{"formula": "delafossite AgN2Ta", "xc": "DFT (r2SCAN)", "average electron effective mass [m₀]": 0.37}
{"formula": "MnBiS2Cl", "sg": "C2/m", "case": "+2% biaxial strain in the (001) plane", "xc": "DFT (PBEsol)", "remark": "doubtful: the gap is so narrow that the bands may be inverted", "average electron effective mass [m₀]": 0.62}
{"formula": "HfO6PbSr2", "sg": "P4/mmm", "xc": "WC", "average electron effective mass [m₀]": 0.20}
{"formula": "HfO6Pb2Sn", "sg": "P4/mmm", "xc": "DFT (PBE)", "average electron effective mass [m₀]": 0.31}
{"formula": "ordered AuInS0.5Se1.5", "sg": "C2", "xc": "DFT-LDA", "average electron effective mass [m₀]": 0.28}
{"formula": "Br2CdH2K2", "sg": "P4/mmm", "xc": "PBE+D3(BJ)", "average electron effective mass [m₀]": 0.45}
{"formula": "rhombohedral BaO3Ti", "sg": "R3m", "case": "-3% uniaxial strain along [0001]", "xc": "DFT (PBEsol)", "remark": "doubtful: the result may have an error that comes from the set-up or the analysis", "average electron effective mass [m₀]": 1.34, "experiment": "unstrained BaO3Ti (phase not stated): electron mass 10 m_e (smallest effective mass, slightly oxygen-deficient)"}
{"formula": "AlCr2SbSe6", "sg": "R3", "xc": "DFT (PBEsol)", "average electron effective mass [m₀]": 0.85}
{"formula": "Ga2InO6Sc", "sg": "P3m1", "xc": "DFT (PBE)", "average electron effective mass [m₀]": 0.24}
{"formula": "moissanite-6H (CSi)", "case": "+1.5% uniaxial strain along [0001]", "xc": "r2SCAN+D3(BJ)", "remark": "doubtful: the k-points may have missed a band edge, or a crossing of bands", "average electron effective mass [m₀]": 0.61, "experiment": "unstrained CSi (6H, P63mc): electron mass 0.69 m_e"}
{"formula": "Pb3ZrTi2O9", "sg": "Pmm2", "case": "-1% biaxial strain in the (001) plane", "xc": "GLLB-SC", "remark": "doubtful", "average electron effective mass [m₀]": 1.57}
{"formula": "ordered Si0.75Ge0.25O2", "sg": "Pmmm", "case": "+1% uniaxial strain along [100]", "xc": "DFT (PBEsol)", "average electron effective mass [m₀]": 0.41}
{"formula": "ordered Sn0.5Si0.5O2", "sg": "P21/c", "xc": "revPBE", "average electron effective mass [m₀]": 0.30}
{"formula": "TaNbO5", "sg": "Pm", "case": "-1.5% uniaxial strain along [100]", "xc": "DFT (PBE)", "remark": "doubtful", "average electron effective mass [m₀]": 0.53}
{"formula": "CdZn4S3Se2", "sg": "R3m", "xc": "r2SCAN+D4", "average electron effective mass [m₀]": 0.17}
{"formula": "B3 AlP", "case": "+1.5% shear strain between [110] and [001]", "xc": "DFT (PBEsol)", "remark": "doubtful", "average electron effective mass [m₀]": 0.32}